When Ba₃Sr₂Au₄ (C2/m) is calculated with r2SCAN meta-GGA, the plasma frequency ω_p is 2.55 eV, the root-mean-square Fermi velocity is 3.90 ×10⁵ m/s, the λ × ρ_0 is 31.7 ×10⁻¹⁶ Ω m², the minimum plasma frequency is 2.41 eV, the maximum plasma energy ħω_p is 2.73 eV and the product of resistivity and electron mean free path along the most favourable axis is 29.0 ×10⁻¹⁶ Ω m². When BaNi4Bi12 (Im-3) is calculated with r2SCAN+rVV10, the ε_2 at 3 eV excluding the intraband (Drude) term is 17 and the ε_2 at 5 eV excluding the intraband (Drude) term is 5.1. We ran r2SCAN meta-GGA on TlAg(SeO₃)₂ (C2/c) and found that its formation energy relative to the convex hull is 16 meV/atom, its crystal binding energy relative to isolated atoms is 3.43 eV/atom, its crystallographic density D_x is 6.16 g/cm^3 and its formation energy with SOC is -0.707 eV/atom. We ran r2SCAN meta-GGA on LaMgPd (Pnma) and found that its ρ × λ (worst axis) is 29.8 ×10⁻¹⁶ Ω m². We ran r2SCAN meta-GGA on PdIn (Cmcm) and found that its CIELAB lightness L* is 81, its a* value is 10, its yellowness (b*) is 14 and its chroma (C*_ab) is 17. When Li₃MnFe₂(BO₃)₃ (P1) is calculated with HSE06 hybrid DFT, the magnitude of the largest Mn magnetic moment within atomic spheres is 4.12 μ_B and the magnitude of the largest Fe magnetic moment within atomic spheres is 3.39 μ_B. We ran r2SCAN+rVV10 on C₁₅H₁₂Br₂O₃ (P1̄) and found that its ΔE(VB1–VB2) is 0.07 eV. We ran r2SCAN meta-GGA on NaCu(IO₃)₃ (P1̄) and found that its electron occupation of the 3d subshell per copper atom is 9.2, its DOS-weighted average of E − E_VBM over occupied Cu 3d states is -2.16 eV, its electron occupation of the 5p subshell per iodine atom is 2.2, its DOS-weighted average of E − E_VBM over occupied I 5p states is -5.95 eV, its electron occupation of the 2p subshell per oxygen atom is 4.9 and its DOS-weighted average of E − E_VBM over occupied O 2p states is -3.33 eV. When Sc₅Ge₂As (I4/mcm) is calculated with r2SCAN meta-GGA, the mean atomic volume is 20.0 Å³/atom. We ran r2SCAN meta-GGA on NiRuP₄ (P2/m) and found that its plasma frequency ω_p is 2.94 eV, its root-mean-square Fermi velocity is 3.92 ×10⁵ m/s, its λ × ρ_0 is 26.5 ×10⁻¹⁶ Ω m², its minimum plasma frequency is 2.41 eV, its maximum plasma energy ħω_p is 3.41 eV and its product of resistivity and electron mean free path along the most favourable axis is 22.2 ×10⁻¹⁶ Ω m². When MnH₁₀C₈O₁₂ (P1̄) is calculated with r2SCAN + SOC, the magnetic anisotropy energy density is 0.0086 MJ/m³, the anisotropy energy E_ani is 0.015 meV per magnetic atom and the spin magnetization is 0.20 T. We ran r2SCAN meta-GGA on CsKMgCl4 (P21/m) and found that its non-SOC r2SCAN band gap is 5.78 eV. We ran r2SCAN meta-GGA on ScPdAl₄ (Cmcm) and found that its electronic DOS at the Fermi energy is 0.28 per eV per atom. We ran r2SCAN meta-GGA on LaAg₅Al₂ (Immm) and found that its Ag–Al nearest-neighbor distance is 2.57 Å and its La–Al nearest-neighbor distance is 3.29 Å. We ran r2SCAN meta-GGA on IrPdGe₂ (Pmc2₁) and found that its electron occupation of the 4p subshell per germanium atom is 2.6 and its occupied Ge 4p band center relative to the Fermi level is -4.13 eV. We ran r2SCAN meta-GGA on CaHfZn₁₇ (R3m) and found that its absorptive part ε_2 of the interband dielectric function averaged from 800 to 2500 nm is 60. When Ir2NiSi (I4/mcm) is calculated with HSE06 hybrid DFT, the computed bandgap energy is 0.00 eV. We ran r2SCAN meta-GGA on SrLa4Au5 (P4/mmm) and found that its 4d-projected local density of states at the Fermi level per eV per strontium atom is 0.57, its 5d-projected local density of states at the Fermi level per eV per lanthanum atom is 0.93, its 4f-projected local density of states at the Fermi level per eV per lanthanum atom is 0.13 and its 5d-projected local density of states at the Fermi level per eV per gold atom is 0.091. We ran r2SCAN+rVV10 on Li₃Ce₃PaSe₈ (R3̄m) and found that its m_e* (DOS) is 0.76 m_e, its N_c at room temperature is 1.7e+19 cm⁻³, its energy offset of the next same-spin conduction band is 0.05 eV, its energy of the opposite-spin conduction band minimum above the CBM is 0.23 eV, its hole density-of-states effective mass is 9.5 m_e and its effective valence band density of states (300 K) is 7.4e+20 cm⁻³. When Na₂MgIrO₄ (P2/m) is calculated with HSE06 hybrid DFT, the computed min. direct gap is 1.27 eV. We ran r2SCAN meta-GGA on Na4MgNp3N8 (R-3m) and found that its m_e* (DOS) is 4.5 m_e, its N_c at room temperature is 2.4e+20 cm⁻³, its energy offset of the next same-spin conduction band is 0.03 eV, its energy of the opposite-spin conduction band minimum above the CBM is 0.16 eV, its hole effective mass m_p* is 17 m_e and its hole density-of-states effective mass is 9.4 m_e. When Sc₆Zn₂Al (Immm) is calculated with r2SCAN meta-GGA, the optical dielectric constant (real part, 633 nm) is -4.8 and the ε_2 at 633 nm is 15. We ran r2SCAN+U on BaPu2Cl8 (Cm) and found that its DOS-weighted average of E − E_VBM over occupied Cl 3p states is -2.76 eV. We ran r2SCAN+rVV10 on RbLi₂PSe₄ (I4̄2m) and found that its E_form is -0.95 eV/atom. We ran r2SCAN+rVV10 shifted to the HSE06 gap on C12H8B2Br2O2 (P21/c) and found that its index of refraction for b-polarized light (589 nm) is 1.73, its refractive index n at 53° from [100] (λ = 589 nm) is 2.07 and its refractive index (589 nm, 30° from c) is 2.13. When Ca₂Sc₂Sb₂O (I4/mmm) is calculated with r2SCAN meta-GGA, the electron occupation of the 3d subshell per scandium atom is 1.8, the occupied Sc 3d band center relative to the Fermi level is -2.70 eV, the electron occupation of the 5s subshell per antimony atom is 1.7, the occupied Sb 5s band center relative to the Fermi level is -10.23 eV, the electron occupation of the 5p subshell per antimony atom is 4.6 and the occupied Sb 5p band center relative to the Fermi level is -3.31 eV. When CaWF₅ (P2₁/c) is calculated with r2SCAN+U, the EFG tensor eigenvalue V_zz for Ca is -3.02 ×10²¹ V/m², the Ca quadrupolar asymmetry parameter η_Q is 0.63, the abs(C_Q) for Ca is 2.98 MHz, the highest Ca NQR frequency is 0.612 MHz, the EFG tensor eigenvalue V_zz for W is 19.8 ×10²¹ V/m² and the W quadrupolar asymmetry parameter η_Q is 0.22. We ran r2SCAN meta-GGA on BiAuOS (C2/m) and found that its Fermi-level density of states g(E_F) in the presence of SOC is 0.02 per eV per atom. We ran r2SCAN+rVV10 on C₃₆H₃₆Fe₂O₂S₂Sn (P1) and found that its electron band mass is 15.00 m_e. When Pa(SO₄)₂Cl (P3̄m1) is calculated with r2SCAN shifted to the HSE06 gap, the direct optical absorption onset E_onset at 1 μm⁻¹ is 3.36 eV, the computed onset–gap separation (E_onset − E_gap) is 0.16 eV, the direct optical absorption onset E_onset at 10 μm⁻¹ is 3.55 eV, the coefficient of direct absorption for 589 nm light is 0.00 per μm and the ideal solar cell efficiency η (thickness L = 0.5 μm, direct absorption) is 1.8 %. When TaPd₁₂Zn₃ (P4/mmm) is calculated with r2SCAN meta-GGA, the bare intraband plasma frequency ħω_p is 3.76 eV, the minimum Drude plasma frequency over polarization directions is 2.78 eV, the −ε_1/ε_2 at 633 nm is 0.26, the fraction of incident sunlight absorbed by an opaque specimen is 36 %, the luminous transmittance of a 10 nm thick film is 17 % and the spectral width of the indefinite-permittivity range is 0.00 eV. When SrAg₃Zn₂ (Cmcm) is calculated with r2SCAN meta-GGA, the electron occupation of the 4d subshell per silver atom is 9.9, the occupied Ag 4d band center relative to the Fermi level is -5.14 eV, the electron occupation of the 3d subshell per zinc atom is 10 and the occupied Zn 3d band center relative to the Fermi level is -7.56 eV.